Calculated properties

We ran GW (G0W0@HSE06) on CaPtW3O12 [R-3] (start: HSE06) and found that its calculated band gap Eg is 5.00 eV.
When Ba3La2Sb4 [C2221] is calculated with r2SCAN, the D_calc is 5.67 g cm⁻³, the energy above the convex hull of competing phases is 31 meV per atom and the E_coh is 4.08 eV atom⁻¹.
We ran r2SCAN on Ru8CrTi3Zr12O4 [#166] and found that its maximum local moment m_max is 2.66 μB, its net magnetization is 0.00 T, its magnitude of the spin polarization at the Fermi level is 0.00 % and its min(E_non-FM) − EFM is -6 meV per magnetic atom.
When NaLiS [P63/mmc] is calculated with r²SCAN+rVV10, the atomic volume is 17.3 A^3/atom.
When LiAg2VO4 [P21/c] is calculated with r2SCAN, the atomic volume is 13.5 A^3/atom.
When NiZnCuO3 [#8] is calculated with r²SCAN+U, the atomic volume is 9.6 A^3/atom.
We ran r2SCAN on CuMoCa2 [#63] and found that its D_calc is 3.69 g cm⁻³, its energy above the convex hull of competing phases is 95 meV per atom, its E_coh is 3.39 eV atom⁻¹ and its electronic DOS g(EF) is 0.71 per eV per atom.
We ran r²SCAN+U on MnP2O7 [#205] and found that its maximum local moment m_max is 2.53 μB, its net magnetization is 0.29 T and its min(E_non-FM) − EFM is 3 meV per magnetic atom.
When SbSe3 [#5] is calculated with r²SCAN+rVV10, the D_calc is 5.65 g cm⁻³, the energy above the convex hull of competing phases is 24 meV per atom and the E_coh is 2.88 eV atom⁻¹.
When Ca3Li6Rb2B24F8 [#123] is calculated with r²SCAN+rVV10, the atomic volume is 10.4 A^3/atom.
We ran r²SCAN+U on TaOsCu2O6 [#148] and found that its modulus of rigidity is 82 GPa and its elastic modulus (E) is 221 GPa.
When ZrSe2S [P21/m] is calculated with r²SCAN+rVV10, the D_calc is 5.08 g cm⁻³, the energy above the convex hull of competing phases is 40 meV per atom and the E_coh is 4.91 eV atom⁻¹.
We ran r2SCAN on Cu6NiCo3 [#166] and found that its D_calc is 9.20 g cm⁻³, its energy above the convex hull of competing phases is 19 meV per atom, its E_coh is 4.21 eV atom⁻¹ and its electronic DOS g(EF) is 0.53 per eV per atom.
When Pd2CoFeAs2 [#115] is calculated with r2SCAN, the bulk elastic modulus is 137 GPa.
When MgCu2Y2S5 [#14] is calculated with r²SCAN+rVV10, the D_calc is 4.39 g cm⁻³, the energy above the convex hull of competing phases is 48 meV per atom and the E_coh is 5.01 eV atom⁻¹.
When VCa4O5 [#166] is calculated with HSE06, the calculated Eg^dir is 2.66 eV.
We ran r2SCAN on Nb2CaS6 [#1] and found that its atomic volume is 23.3 A^3/atom.
When YPdRuO5 [Pnnm] is calculated with r2SCAN, the total magnetic moment per atom is 0.00 μB/atom.
When CoFe5GeP2 [#6] is calculated with r2SCAN (remark: the magnetic order is undecided), the total magnetic moment per atom is 1.27 μB/atom.
When Ru8VTi3Ge3Si [#221] is calculated with r2SCAN, the E_f is -0.73 eV atom⁻¹.
We ran r2SCAN on MgZnBeO3 [P6322] and found that its E_f is -2.36 eV atom⁻¹.
We ran r2SCAN on Ag3B2 [#2] and found that its D_calc is 8.60 g cm⁻³, its energy above the convex hull of competing phases is 97 meV per atom and its electronic DOS g(EF) is 0.22 per eV per atom.
We ran r²SCAN+rVV10 on Ge2Se3 [#162] (treated as non-magnetic) and found that its atomic volume is 27.6 A^3/atom.
When TcSrO3 [#36] is calculated with HSE06, the calculated band gap Eg is 2.75 eV.
We ran r²SCAN+rVV10 on Ta2AuCuSe5 [#12] and found that its total magnetic moment per atom is 0.00 μB/atom.
We ran r²SCAN+rVV10 on NiBBi [P-1] and found that its total magnetic moment per atom is 0.00 μB/atom.
When Gd4PdO7 [C2/m] is calculated with HSE06, the calculated Eg^dir is 2.68 eV.
We ran r²SCAN+rVV10 on WCu3Se5 [#143] and found that its atomic volume is 20.3 A^3/atom.
We ran AFQMC on the volume (with the RPA's size correction) on AgBa2Sb [#225] and found that its V0 (AFQMC) is 35.10 A^3/atom, its relative AFQMC correction to the equilibrium volume is -0.3 % and its bulk modulus from auxiliary-field quantum Monte Carlo is 34 GPa.
When Hf2Si [#62] is calculated with r2SCAN, the modulus of rigidity is 62 GPa and the elastic modulus (E) is 161 GPa.
We ran r2SCAN on a (103)-oriented MoLa2O6 surface [#121] and found that its specific surface energy is 0.59 J/m².
We ran r2SCAN on AlFe3N4 [#215] and found that its bulk elastic modulus is 179 GPa.